Simulation summary

DFT (r2SCAN) predicts that amorphous Si87B13 oxide (remark: a learned potential made the glass) has a static dielectric constant of 3.682.

DFT (r2SCAN) gives amorphous In34Zn34Ga32 oxide (remark: a learned potential made the glass) a static dielectric constant of 13.846.